First-principles data

[r2SCAN ΔSCF on r2SCAN+rVV10 geometries] bare (110)-oriented tungsten surface, surface W atom (bonded to 10 W, and to N of the adsorbate; 0.1 Å above the adsorbate-free surface's top heavy atom; one of 2 alike) beside reacted Hf(NMe2)4 (split into C8H23HfN4 (on W) and H (on W)), surface concentration Γ = 0.88 nm⁻² (remark: its lab check passed, but had no case like this; other products may be lower): core-level W 4f7/2 binding energy (from the Fermi level, calibrated to one measured line) = 31.17 eV, core-level W 4f7/2 binding-energy shift (relative to the substrate's own line) = -0.22 eV, initial-state part of the W 4f7/2 shift (relative to the substrate's own line) = -0.11 eV, final-state (screening) part of the W 4f7/2 shift (relative to the substrate's own line) = -0.11 eV